First-principles data

r2SCAN meta-GGA gives PbDyCuSe₃ (Pnma) a shear modulus of 26 GPa and a Young's modulus of 67 GPa.
r2SCAN meta-GGA predicts that Mo₂₄GaSi₇ (Im-3) has a shear modulus of 140 GPa and a Young's modulus of 357 GPa.
r2SCAN meta-GGA predicts that NbSe7F48 (R-3) has a shear modulus of 3 GPa and a Young's modulus of 8 GPa.
r2SCAN meta-GGA predicts that Si₇C (P-43m) has a shear modulus of 81 GPa and a Young's modulus of 197 GPa.
r2SCAN meta-GGA predicts that Li8Hg (I4/mmm) has a shear modulus of 8 GPa and a Young's modulus of 20 GPa.
r2SCAN meta-GGA predicts that TaPt₆Zn (Fm-3m) has a shear modulus of 106 GPa and a Young's modulus of 279 GPa.
r2SCAN+U predicts that Sr15Ni16MoO48 (P1) has a shear modulus of 49 GPa and a Young's modulus of 124 GPa.
r2SCAN+rVV10 gives defect chalcopyrite ZnGa₂Se₄ a shear modulus of 29 GPa and a Young's modulus of 71 GPa.
r2SCAN+U predicts that Hf₂SnO₆ (C2/m) has a shear modulus of 108 GPa and a Young's modulus of 280 GPa.
r2SCAN+rVV10 gives MgSb₂Se₄ (C2/m) a shear modulus of 12 GPa and a Young's modulus of 32 GPa.
r2SCAN meta-GGA gives KMgBO₃ (P2₁3) a shear modulus of 26 GPa and a Young's modulus of 69 GPa.
r2SCAN meta-GGA gives Nb₂FeB₂ (P4/mbm) a shear modulus of 168 GPa and a Young's modulus of 411 GPa.
r2SCAN meta-GGA gives CeCuPN (P4/nmm) a shear modulus of 52 GPa and a Young's modulus of 131 GPa.
r2SCAN meta-GGA gives Zr4BN3 (Pm-3m) a shear modulus of 160 GPa and a Young's modulus of 390 GPa.
r2SCAN meta-GGA gives Pd₂S (Pnma) a shear modulus of 17 GPa and a Young's modulus of 46 GPa.
r2SCAN+rVV10 predicts that La₈P₄S₃ (C2/m) has a shear modulus of 42 GPa and a Young's modulus of 105 GPa.
r2SCAN meta-GGA gives As₅Se₈ (F-43m) a shear modulus of 6 GPa and a Young's modulus of 16 GPa.
r2SCAN+rVV10 predicts that Sc₅Se₆ (C2/m) has a shear modulus of 50 GPa and a Young's modulus of 123 GPa.
r2SCAN meta-GGA gives CaNi9Si2 (I41/amd) a shear modulus of 78 GPa and a Young's modulus of 203 GPa.
DFT (PBEsol) predicts that YZr3N4 (Pm-3m) has a shear modulus of 162 GPa and a Young's modulus of 398 GPa.
r2SCAN meta-GGA gives Sc₂Mg₂Cu (I4/mmm) a shear modulus of 35 GPa and a Young's modulus of 86 GPa.
r2SCAN meta-GGA predicts that SnIrSe (P2₁/c) has a shear modulus of 80 GPa and a Young's modulus of 199 GPa.
r2SCAN+rVV10 predicts that Bi₂(SO₄)₃ (C2/c) has a shear modulus of 30 GPa and a Young's modulus of 76 GPa.
r2SCAN meta-GGA predicts that Al8BiAs7 (F-43m) has a shear modulus of 42 GPa and a Young's modulus of 105 GPa.
r2SCAN meta-GGA gives RuOs (P-6m2) a shear modulus of 242 GPa and a Young's modulus of 602 GPa.
r2SCAN meta-GGA predicts that Ba₃NiNb₂O₉ (P-3m1) has a shear modulus of 84 GPa and a Young's modulus of 212 GPa.
r2SCAN+rVV10 gives Sc₆Te₂Se (C2/m) a shear modulus of 45 GPa and a Young's modulus of 112 GPa.
DFT (PBEsol) predicts that HfSn₂O₆ (Pnnm) has a shear modulus of 93 GPa and a Young's modulus of 242 GPa.
r2SCAN meta-GGA gives HoNbGe (P4/nmm) a shear modulus of 55 GPa and a Young's modulus of 141 GPa.
r2SCAN meta-GGA predicts that Y₂MgS₄ (Pnma) has a shear modulus of 28 GPa and a Young's modulus of 74 GPa.
r2SCAN meta-GGA gives Cs₂GeCl₆ (Fm-3m) a shear modulus of 7 GPa and a Young's modulus of 17 GPa.
r2SCAN meta-GGA gives Cu₂NiO₃ (Pmmn) a shear modulus of 60 GPa and a Young's modulus of 155 GPa.